a C dangling bond (backed by three Si) near the interface of SiO2 on the polar faces of 4H-SiC (model 3), 0.8 Å into the 4H-SiC from interface 2, the C face, (000-1), of 4H-SiC against SiO2, total charge 0, reaction: C-H → bare C + H on a nearby anion | r²SCAN + harmonic transition-state theory (remark: one path at one site in one model; only H's modes are counted, with one too many at the saddle; no tunnelling; the same calculation in HSE06 missed its lab check) | kinetic isotope effect on the forward rate, hydrogen over deuterium (at 125 °C): 0.9 | kinetic isotope effect on the forward rate, hydrogen over deuterium (at 400 °C): 0.9